Computed values

We ran SevenNet-l3i5 (machine-learned potential) on Ga2ZnIr2 (I4/mmm) and found that its lowest optical phonon at the zone centre (negative if imaginary) is 66.42 cm⁻¹.
When AuPt (R-3m) is calculated with DFT (PBEsol), the density of states within about 0.2 eV of the Fermi level is 0.582 states/eV per atom and the mean Fermi velocity is 6.559 10⁵ m/s.
When rock-salt HfN is calculated with DFT (PBE), the density of states within about 0.2 eV of the Fermi level is 0.308 states/eV per atom and the mean Fermi velocity is 10.70 10⁵ m/s.
We ran DFT (r2SCAN) on Sb (Pm-3m) (at 3 GPa) (remark: doubtful: the k-mesh, or the interpolation on it, may be too coarse) and found that its change in volume is -5.084 %.